First-principles data

ScAuSn, (10-10) film, about 8 Å thick (on the ordered crystal's own axes), with Ag for the outermost Au
functional: HSE
density of states within about 0.2 eV of the Fermi level: 0.448 states/eV per atom

RhPt<sub>4</sub> (R-3m), (0001)-oriented surface, film 11.2 angstroms in thickness
functional: GGA-PBEsol
density of states within about 0.2 eV of the Fermi level: 1.880 states/eV per atom

Ti<sub>5</sub>Ru<sub>4</sub>Rh (P4/mmm), (110)-oriented surface, film 8.6 angstroms in thickness
functional: r2SCAN+rVV10
density of states within about 0.2 eV of the Fermi level: 0.642 states/eV per atom

CrIr (Pmma), (100) surface, 10.4 Å film
functional: HSE
density of states within about 0.2 eV of the Fermi level: 0.638 states/eV per atom

U<sub>2</sub>Fe<sub>2</sub>Sn (P4/mbm), (100)-oriented surface, film 10.8 angstroms in thickness
functional: HSE
density of states within about 0.2 eV of the Fermi level: 0.713 states/eV per atom

Mg3Ir2RhIn3 (P-62m), (10-10) surface, 6.6 Å film
functional: HSE
density of states within about 0.2 eV of the Fermi level: 0.323 states/eV per atom

Ir<sub>4</sub>Co<sub>5</sub> (I4/mmm), (100)-oriented surface, film 7.7 angstroms in thickness
functional: r2SCAN+rVV10
density of states within about 0.2 eV of the Fermi level: 1.126 states/eV per atom
spin polarisation near the Fermi level: -28.33 %
largest spin moment on one atom: 2.157 μB

Au2ZnAl2 (Pmmn), (010) surface, 6.5 Å film
functional: r²SCAN
remark: doubtful
density of states within about 0.2 eV of the Fermi level: 0.221 states/eV per atom

MgZrSn (P4/nmm), (100)-oriented surface, film 10.2 angstroms in thickness
functional: HSE
density of states within about 0.2 eV of the Fermi level: 0.481 states/eV per atom

NbBSe (R-3m)
functional: rev-vdW-DF2
density of states within about 0.2 eV of the Fermi level: 0.251 states/eV per atom

monoclinic VTe2 (C2/m)
functional: HSE06+D3(BJ)
density of states within about 0.2 eV of the Fermi level: 0.257 states/eV per atom
spin polarisation near the Fermi level: -13.76 %
largest spin moment on one atom: 2.174 μB

BaPtZn<sub>3</sub> (I4mm), (100)-oriented surface, film 8.8 angstroms in thickness
functional: GGA-PBEsol
remark: doubtful: the cells may differ in a second way, such as a distortion that only some of them made, so their differences needn't come from the stated change
density of states within about 0.2 eV of the Fermi level: 0.503 states/eV per atom

TaMo2 (P4/mmm), (110) surface, 4.5 Å film
functional: r²SCAN
density of states within about 0.2 eV of the Fermi level: 1.141 states/eV per atom

LaO (I-43m), (001)-oriented surface, film 11.1 angstroms in thickness
functional: GGA-PBEsol
density of states within about 0.2 eV of the Fermi level: 0.556 states/eV per atom

Au<sub>3</sub>Ag<sub>6</sub>In<sub>2</sub> (C2/m), (001)-oriented surface, film 10.1 angstroms in thickness
functional: HSE
remark: doubtful
density of states within about 0.2 eV of the Fermi level: 0.257 states/eV per atom

InGa2N2As (Imm2), (100) surface, 6.9 Å film
functional: GGA-PBEsol
density of states within about 0.2 eV of the Fermi level: 0.056 states/eV per atom

IrPt<sub>2</sub>Sn<sub>4</sub> (R-3m), (10-11)-oriented surface, film 10.9 angstroms in thickness
functional: GGA-PBEsol
density of states within about 0.2 eV of the Fermi level: 0.471 states/eV per atom

Mg<sub>2</sub>Ga (P6<sub>3</sub>/mmc)
functional: vdW-DF2
density of states within about 0.2 eV of the Fermi level: 0.399 states/eV per atom

Y<sub>2</sub>SnC (R-3m), (11-20)-oriented surface, film 5.4 angstroms in thickness
functional: HSE
density of states within about 0.2 eV of the Fermi level: 0.217 states/eV per atom

CaPtAl<sub>2</sub> (R3m), (11-20)-oriented surface, film 4.3 angstroms in thickness
functional: r2SCAN+SOC
remark: doubtful
density of states within about 0.2 eV of the Fermi level: 0.448 states/eV per atom

V<sub>3</sub>Ru<sub>2</sub> (P4/mmm), (110)-oriented surface, film 6.3 angstroms in thickness
functional: HSE
remark: doubtful
density of states within about 0.2 eV of the Fermi level: 0.581 states/eV per atom

Ru<sub>4</sub>Pt<sub>3</sub> (I4/mmm), (110)-oriented surface, film 7.6 angstroms in thickness
functional: r²SCAN
density of states within about 0.2 eV of the Fermi level: 1.149 states/eV per atom

SrVCoP<sub>2</sub> (I-4m2), (100)-oriented surface, film 5.7 angstroms in thickness
functional: WC
density of states within about 0.2 eV of the Fermi level: 0.624 states/eV per atom
spin polarisation near the Fermi level: 36.25 %
largest spin moment on one atom: 2.063 μB

ThSi2-type USi<sub>2</sub>
functional: r2SCAN+SOC
density of states within about 0.2 eV of the Fermi level: 1.790 states/eV per atom

Sr<sub>2</sub>Cu, (110) film, with a thickness of about 8 Å
functional: DFT-LDA
density of states within about 0.2 eV of the Fermi level: 1.065 states/eV per atom

Fe2Co2Pd (I4/mmm), (101) surface, 10.9 Å film
functional: r²SCAN
density of states within about 0.2 eV of the Fermi level: 0.610 states/eV per atom
spin polarisation near the Fermi level: -58.96 %
largest spin moment on one atom: 3.207 μB

Ti3In3Al2 (P-62m), (10-10) surface, 19.2 Å film
functional: r2SCAN+rVV10
density of states within about 0.2 eV of the Fermi level: 0.627 states/eV per atom

Zr<sub>5</sub>Se<sub>4</sub> (I4/m), (110)-oriented surface, film 7.3 angstroms in thickness
functional: GGA-PBEsol
remark: doubtful
density of states within about 0.2 eV of the Fermi level: 0.500 states/eV per atom

Fe<sub>5</sub>Pt<sub>4</sub>Pd (P4/mmm), (101)-oriented surface, film 10.6 angstroms in thickness
functional: HSE
density of states within about 0.2 eV of the Fermi level: 0.346 states/eV per atom
spin polarisation near the Fermi level: -33.15 %
largest spin moment on one atom: 3.647 μB

Y<sub>2</sub>AsSb, (11-20) film, ~8 Å thick, indexed on the ordered crystal's axes, outermost Y replaced by La
functional: GGA-PBEsol
density of states within about 0.2 eV of the Fermi level: 0.229 states/eV per atom

CoNi<sub>4</sub> (I4/m), (001)-oriented surface, film 3.5 angstroms in thickness
functional: GGA-PBEsol
density of states within about 0.2 eV of the Fermi level: 1.553 states/eV per atom
spin polarisation near the Fermi level: -71.10 %
largest spin moment on one atom: 1.923 μB

TiTaW (P3m1)
functional: vdW-DF
density of states within about 0.2 eV of the Fermi level: 1.135 states/eV per atom
mean Fermi velocity: 3.286 10⁵ m/s